Compound, Space group, Case, Theory, Remark, Smallest-magnitude principal value of the ⁶⁷Zn hyperfine tensor [MHz], Intermediate-magnitude principal value of the ⁶⁷Zn hyperfine tensor [MHz], ⁶⁷Zn HFC tensor eigenvalue of greatest magnitude [MHz]
α-Al2O3, R-3c, "Zn on Al's site next to Zn on Al's site, charge +1, spin 3/2, about C1 symmetry, nucleus: Zn with 6 O at 1.92 to 2.08 Å, part of the defect, 1.99 Å from the atom with the most spin", hybrid DFT (HSE06), the ground state is unsure; the isotropic part lacks core polarization, -29.4, -30.6, -42.8
ZnO, -, "silver-gallium pair (Ag_Zn–Ga_Zn), charge +1, spin 1/2, about C1 symmetry, nucleus: Zn with 4 O at 1.96 to 1.99 Å, 3.07 Å from the atom with the most spin", hybrid DFT (HSE06), the isotropic part lacks core polarization, -4.13, -6.29, -6.66